formula  space group  system  method  result
BiBr2F  Immm  -  optB86b-vdW  ΔHf -1.28 eV per atom
Ti2AlB2  P-6m2  compare: mixture  DFT-PBEsol  GGA-PBEsol atomic volume 11.84 Å³/atom; PBEsol formation energy -0.824 eV per atom